Formula & Symmetry & Case & Functional & Remark & Result \\
\hline
moganite (SiO2) & C2/c & +2% uniaxial strain along [001] & DFT-PBEsol & doubtful & reciprocal of the direction-averaged inverse hole effective mass 2.996 m_0 \\
Na2GaAlO4 & #164 & on the lattice of Cu2GaAlO4 & hybrid DFT (HSE06) & - & calculated minimum direct band gap 3.849 eV \\